Simulation summary

HSEsol predicts that CrCl3 (space group C2/m) has a Cr spin moment of 2.73 μB. Experiment gives CrCl3 (vacancy-ordered CdCl2 type) an ordered moment of 3 μB (for Cr).